1. non-crystalline In–Ga–Zn oxide with [In]:[Ga]:[Zn] = 1:3:6, O atom (bonded to 2 Ga and 1 Zn; 2.44 Å from the defect) at interstitial H (charge -1; as H on metal; nearest metals Ga at 1.7 Å, Zn at 1.8 Å, Ga at 2.2 Å, Ga at 2.6 Å and In at 3.5 Å): HSE06 on r2SCAN geometries (remark: such values missed their lab check; a learned potential made the glass; usually not the lowest form at this charge; the sign means little, as η is near 1) ¹⁷O quadrupolar coupling constant C_Q 4.58 MHz
2. a free-standing (-101) film of 8 cation layers cut from monoclinic (P21/c) ZrO2, with 2 H2O taken up on each face per 35 Å² cell: r2SCAN+rVV10 (remark: not checked against measurements) mean nearest-neighbor cation–anion distance in cation layer 1 from the surface (two-face average) 2.125 Å, mean nearest-neighbor cation–anion distance in cation layer 2 from the surface (two-face average) 2.144 Å, mean nearest-neighbor cation–anion distance in cation layer 3 from the surface (two-face average) 2.143 Å, mean nearest-neighbor cation–anion distance in cation layer 4 from the surface (two-face average) 2.143 Å
3. interstitial B at the coincidence interface of Si-terminated NiSi2(111) with Ti-terminated TiN(111), ground-state solute site, one solute per 0.88 nm² of interface, lattice-matched at 7:12 surface cells with a 10.9° twist, TiN strained by -2.8% and -2.8%: r²SCAN (remark: an idealized interface, with no sites tried inside the TiN) minimum B-Si distance from the solute 2.06 Å, minimum B-Ni distance from the solute 2.15 Å, minimum B-Ti distance from the solute 2.33 Å, Bader charge of the boron solute -1.28 e, atomic volume of the B solute (Voronoi) 10.8 Å3
4. gas-phase reaction Co(SiH3)(CO)4 → Co(CO)4 + SiH3: a collision-limit estimate on CCSD(T)//PBE0-D3(BJ) (remark: not checked against measurements; a large T1 diagnostic) log10 of the upper limit to the high-pressure-limit rate constant (s⁻¹) at 200 °C -8.4, log10 of the upper limit to the high-pressure-limit rate constant (s⁻¹) at 300 °C -3.6, log10 of the upper limit to the high-pressure-limit rate constant (s⁻¹) at 400 °C -0.2
5. amorphous InGaZnO4, random atom, defect-free: HSE06 ΔSCF on r2SCAN geometries (remark: not checked against measurements; a learned potential made the glass) ΔE_B(Ga 2p) relative to the Ga average in the defect-free film (mean of 16 sites) 0.06 eV, shift in Ga 2p core-electron binding energy (ΔCEBE) from the Ga average of the film without defects, minimum of 16 sites -0.28 eV, Ga 2p core-level binding energy shift relative to the Ga average in the defect-free film (maximum over 16 sites) 0.67 eV, Ga 2p binding energy shift scatter (1σ, 16 sites) 0.26 eV, mean Ga 2p core-level binding-energy shift over the 8 sites bonded to 4 O (relative to the Ga mean in the defect-free film) 0.09 eV, mean Ga 2p core-level binding-energy shift over the 7 sites bonded to 5 O (relative to the Ga mean in the defect-free film) 0.01 eV
6. intermetallic ZrAl3 in I4/mmm, (001)-oriented surface, outer planes as cut: Al2/Al/Zr/Al2 at depths of 0.0/2.2/2.3/4.3 Å, axes: 4.0 × 4.0 × 17.3 Å: optB88-vdW//rev-vdW-DF2 (remark: not checked against measurements) surface energy σ (at mid-range chemical potentials) 1.46 J/m2
7. non-crystalline In–Ga–Zn oxide with [In]:[Ga]:[Zn] = 3:1:1, O atom (neighbours In at 2.03 Å (which has 4 O), In at 2.08 Å (4 O), In at 2.16 Å (6 O); 3.47 Å from the defect) at an O vacancy (charge +1; the missing O was bonded to 3 In and 1 Ga; nearest metals Ga at 1.7 Å, In at 2.2 Å, In at 2.5 Å, In at 2.9 Å and In at 3.4 Å): r²SCAN (remark: not checked against measurements; a learned potential made the glass; this form is never the stable one in HSE06) ¹⁷O Fermi contact term -52.3 MHz, oxygen-17 principal hyperfine parameter A of smallest magnitude -40.3 MHz, ¹⁷O hyperfine coupling A_yy (intermediate-magnitude principal value) -40.6 MHz, ¹⁷O hyperfine principal value (largest in magnitude) -76.2 MHz
8. Si0.5Ge0.5(100) surface with OH on the Si atom and H on the Ge atom of every dimer, on alternating sides of the dimer row, etch step (*Ge)(*GeH)(*Si)Si(OH) + HF(g) + HF(g) → (*GeH)(*Si)SiF(OH) + *GeH + HF(g) (HF breaking the Si-Ge back bond, with a second HF as the proton's relay), Si site, nearest neighbors before the step: O 1.66 Å, Si 2.36 Å, Ge 2.39 Å, Ge 2.47 Å, bond broken: 2.39 Å, cell area: 1.22 nm²: r2SCAN+rVV10 (remark: this method missed its lab check on barriers; one random arrangement of the alloy) energy barrier from the adsorbed reactants to the transition state 1.67 eV, E(TS) − E(separated reactants) 0.20 eV, reverse barrier height measured from the adsorbed product state 1.42 eV
9. solid Cd(C8H20N2)(hfac)2 (C8H20N2 has SMILES CCN(C)CCN(C)CC), disordered molecular crystal modeled as ordered, space group P21/c, 4 formula units in the primitive cell: rev-vdW-DF2 (remark: this method missed its lab check on differences between like compounds; this functional's sublimation energies depend on the pseudopotentials) electronic energy change on sublimation (no vibrational terms) 139.1 kJ mol⁻¹, Δ_subH at 298 K (approximated by static Δ_subE − 2RT) 134.2 kJ mol⁻¹, negative of the intermolecular lattice energy 148.6 kJ mol⁻¹, monomer relaxation energy E(optimized) − E(crystal geometry) -9.4 kJ mol⁻¹
10. the aqueous cleavage of the Ge-O bond of Ge(GeH3)3-OH (a cluster model of germanium) by H3PO4, 3 further explicit waters, etchant at 1 mol/L, associative path: ωB97M-V/SMD//B3LYP-D4 (remark: this method missed its lab check; the change with temperature is unreliable; rough, as its top isn't a saddle) activation free energy at 80 °C (largest rise from the reactants or any earlier minimum) 60.0 kJ mol⁻¹, log₁₀(k_TST/s⁻¹) per bond (80 °C, [etchant] = 1 M) 4.0, activation free energy at 160 °C (largest rise from the reactants or any earlier minimum) 75.8 kJ mol⁻¹, log₁₀(k_TST/s⁻¹) per bond (160 °C, [etchant] = 1 M) 3.8
11. B-Ta2O5, hydrogen substitutional on oxygen, occupying the 8f lattice site, whose first shell has 2 tantalum atoms at 1.92 Å on average, under growth best suited to forming it, with element-referenced chemical potentials of -0.71 eV (hydrogen) and -4.29 eV (oxygen): r2SCAN with HSE06 band edges + a polaron self-interaction correction (remark: not checked against measurements) formation energy (charge 0, Fermi level at VBM) 1.58 eV
12. Sn(NMe2)4 adsorbed on Si(100)-(2×1), with one Cl on each dimer atom, coverage 0.85 per nm², intact: RPBE-D3//r2SCAN+rVV10 (remark: not checked against measurements; the gap nearly closes, so it's sensitive to the cell and method; at best metastable, as a reacted form is lower in r2SCAN+rVV10) adsorbate binding energy E_b (more negative = stronger binding) -0.54 eV
13. H-adsorbed Al(111) (θ = 10.9 H/nm², initially adsorbate-free surface), surface area of 0.83 nm² per cell: r2SCAN+rVV10 (remark: a rebuilt layer, which a real surface needn't reach) ⟨q_Bader⟩ before modification, lifted surface Al bonded to 4 added H 0.01 e, mean Bader charge after the modification, lifted surface Al bonded to 4 H of the added atoms 2.29 e, average length of the intact Al–Al back bonds before surface modification, for a lifted surface Al that binds 4 added H 2.820 Å, mean Al–Al back-bond length after modification (intact bonds, lifted surface Al bound to 4 added H) 3.027 Å
14. 4H-SiC, boron substitutional on silicon, 4H polytype, charge 0, spin 1/2, on the hexagonal site of Si, about Cs symmetry, nucleus: Si with 4 C at 1.86 to 1.89 Å, 1.86 Å from the atom with the most spin, mean of 2 alike: HSE Voronoi spin population of the atom 0.006 electrons, PAW-sphere s spin population of the atom -0.003 electrons, p contribution to the site's PAW-sphere spin magnetisation -0.006 electrons, d-projected spin magnetization within the atom's PAW sphere 0.010 electrons
15. amorphous Ga-Zn-O with Ga:Zn = 2:1, O atom (bonded to 2 Ga and 1 Zn; 2.78 Å from the defect) at an O vacancy (charge 0; the missing O was bonded to 2 Ga and 1 Zn; nearest metals Ga at 1.5 Å, Ga at 1.7 Å, Zn at 2.2 Å, Ga at 3.2 Å and Ga at 3.3 Å): r²SCAN (remark: not checked against measurements; a learned potential made the glass; with the core hole its sign may differ) O 1s binding energy shift in the initial-state approximation, relative to the O mean in the pristine film -0.25 eV, initial-state O 1s core-level binding energy shift relative to the same atom in the defect-free structure -0.09 eV
16. TiSi2 in Fddd, Cl migration by the interstitial mechanism, at rest Cl takes a site of Si and pushes that atom out: r²SCAN (remark: not checked against measurements) migration energy for three-dimensional diffusion excluding zero-point energy 1.65 eV, zero-point-corrected energy barrier to three-dimensional migration 1.64 eV
17. bare TiN(100), ordered monolayer of the thiol C2H6S (R-SH → RS* + ½ H2, R = ethyl), 3.2 molecules per nm², 2 per cell: optB88-vdW on rev-vdW-DF2 geometries (remark: this kind of calculation missed its lab check; such changes were mostly too negative; noisy by about 0.05 eV) ΔΦ 0.79 eV
18. rutile GeO2, carbon substitutional on germanium: r2SCAN with HSE06 band edges + a polaron self-interaction correction (remark: the host's gap may be too narrow; the carriers probably lie mostly on the host's atoms) donor level (+/0) above E_v 1.16 eV, donor level (+/0) below E_c 2.59 eV
19. electron ionization of gaseous SiH2(SH) with neutral loss of SiH2 to leave SH⁺ and 2 free electrons: B2GP-PLYP-D3(BJ)//ωB97X-D3(BJ) (remark: not checked against measurements) 0 K thermochemical threshold energy 13.17 eV
20. aqueous cleavage of the Si-O bond of Si(CH3)3-OSi(OH)3 (a cluster model of a silylated oxide or low-k film) by H2O2 (keeping its O-O bond), associative pathway, 3 additional explicit waters, etchant concentration 1 mol/L: r2SCAN-D4/SMD//B3LYP-D4 (remark: this method missed its lab check; in ωB97M-V/SMD it lies below a neighboring minimum, so is no barrier from that side) Gibbs free energy of the first transition state (Si-O bond formation and 2 H transfers) relative to the separated reactants at 25 °C 120.7 kJ mol⁻¹, free energy at 25 °C of the transition state TS2 for Si–O cleavage with 2-fold H transfer relative to the reactants at infinite separation 122.0 kJ mol⁻¹
21. PtCl2(CO) + N2O → PtOCl2(CO) + N2 (O transfer, gas phase): transition-state theory with Eckart tunneling on r2SCAN-D4//ωB97X-D3(BJ) (remark: the same calculation in ωB97M-V missed its lab check on rates; needs a change of spin, so may be far slower; strong spin-orbit coupling is left out) singlet-channel log₁₀[k_∞(100 °C)/(cm³ molecule⁻¹ s⁻¹)] -25.8, singlet-channel log₁₀[k_∞(200 °C)/(cm³ molecule⁻¹ s⁻¹)] -23.0, singlet-channel log₁₀[k_∞(300 °C)/(cm³ molecule⁻¹ s⁻¹)] -21.2, singlet-channel log₁₀[k_∞(400 °C)/(cm³ molecule⁻¹ s⁻¹)] -19.9
22. the MnP-type PtSi(010) / 7.5 F atoms per nm² / MnP-type PtSi(010) junction, listed from the bottom up, close-packed rows parallel: PBEsol + Landauer transport (remark: the same calculation in r2SCAN missed its lab check on sharp joins of pure metals; an idealized interface) resistance-area product 4.10 fΩ m², R̄ 63.9 %, area-normalized Landauer conductance 0.1559 ×10¹⁵ S/m²
23. O vacancy with added N near the interface of orthorhombic Hf0.5Zr0.5O2(100) on amorphous SiO2, 0.3 Å from interface 1, on the orthorhombic Hf0.5Zr0.5O2 side: r²SCAN (remark: one site in one model; includes a wider rearrangement of the stack; the same calculation in HSE06 missed its lab check) (+3/0) charge transition level above the VBM of orthorhombic Hf0.5Zr0.5O2 1.38 eV, (+3/-1) charge transition level above the VBM of orthorhombic Hf0.5Zr0.5O2 1.39 eV
24. gaseous CoHCl, name: chlorohydridocobalt: ωB97X-D3(BJ) distance between Co and H 1.568 Å, distance between Co and Cl 2.151 Å, ∠Cl–Co–H 179 degrees
25. aluminum nitride AlN, magnesium substitutional on aluminum, charge 0, spin 1/2, about C3v symmetry, nucleus: Al with 4 N at 1.84 to 1.91 Å, 3.78 Å from the atom with the most spin, mean of 6 alike: HSE Voronoi spin population of the atom -0.001 electrons
26. gaseous FeCp(SiH3)(CO)⁻, doublet, anion of: carbonyl(cyclopentadienyl)(silyl)iron: ωB97X-D3(BJ) Fe Hirshfeld charge -0.07 e, sum of Hirshfeld atomic charges over the C5H5 ligand -0.31 e, Hirshfeld partial charge on the silyl ligand -0.34 e, Hirshfeld fragment charge of CO -0.27 e, Fe Hirshfeld spin population 1.09, Hirshfeld spin density on the cyclopentadienyl ligand 0.02
27. a-MoO3 with 4.1 OH/nm² (Mo native oxide model), reaction [C6H6N]* + Hf(NMe2)4 → NMe2* + [C6H6N]Hf(NMe2)3 (Hf(NMe2)4 = tetrakis(dimethylamido)hafnium) at a full inhibitor layer of aniline (bound by aniline + OH* → C6H6N* + H2O; 2.7 per nm²), in-plane cell area 1.46 nm², pressure of the gas 10 Pa: transition-state theory on HSE06-D3(BJ)//r2SCAN+rVV10 (remark: not checked against measurements; a structure isn't fully relaxed; an inhibitor lifts off the surface, over an unknown barrier; from a constrained structure, not a true saddle; its electronic state is in doubt; one patch of a glass that a learned potential made; with estimated vibrations) log₁₀ of the net reaction rate per surface site (s⁻¹) at 150 °C, side reactions ignored -8.6, log₁₀ of the net reaction rate per surface site (s⁻¹) at 250 °C, side reactions ignored -3.5, log₁₀ of the net reaction rate per surface site (s⁻¹) at 350 °C, side reactions ignored -1.4
28. the gas-phase reaction SnH3(OtBu) → SnH3(OH) + Me2C=CH2: PBE0-D3(BJ) (remark: not checked against measurements) reaction enthalpy ΔH_r at T = 298 K 63.4 kJ mol⁻¹, entropy change of the reaction at 298 K and 1 bar 177 J/(mol K)
29. reaction MoCp(CO)2* → Mo(CO)2* + (Cp)* on Mo(110) precovered with 11.4 O per nm², in-plane cell area 1.75 nm²: rev-vdW-DF2 (remark: this method puts whole depositions too far uphill; the layer rearranges into a higher form than its reference, and a lower one may exist; the layer has a lower arrangement that the search missed) reaction energy E_rxn, non-interacting separate adsorbates 1.81 eV
30. borophosphosilicate glass (Si28B6P4O75, B:P:Si = 3:2:14), reaction Si-O + NH3 → Si-NH2 + H-O of one molecule with one Si-O bond, 3-bond average, typical sites: rev-vdW-DF2 on r2SCAN+rVV10 geometries (remark: barely checked against measurements; the glass is a bond-switching model; probably about 0.2 eV too low, to judge by coupled cluster on molecules; at some sites a higher saddle may lie on the way; at some sites it includes the molecule's move from another atom, where it may react more easily) activation barrier ΔE‡ referenced to the molecule's most stable precursor state at the bond 2.17 eV
31. baddeleyite-type HfO2, hafnium self-interstitial, charge +3, spin 1/2, about C1 symmetry, nucleus: O with 4 Hf at 2.02 to 2.23 Å, 2.02 Å from the atom with the most spin: DD-PBE0 on HSE06 geometries ¹⁷O hyperfine coupling (A_xx + A_yy + A_zz)/3 -1.15 MHz, axial component of the ¹⁷O hyperfine tensor, (A∥ − A_iso)/2 -3.91 MHz, ¹⁷O quadrupolar coupling constant C_Q -2.24 MHz, Voronoi spin population of the atom 0.030 electrons
32. amorphous In-Zn-O with In:Zn = 1:1, Zn atom (neighbours O at 1.95, 2.00, 2.01 and 2.05 Å; nearest metal In at 3.00 Å), defect-free, melt-quenched sample 2: LAK ΔSCF on r2SCAN geometries (remark: not checked against measurements; a learned potential made the glass) Zn 2p binding energy relative to the average for zinc in the defect-free film 0.33 eV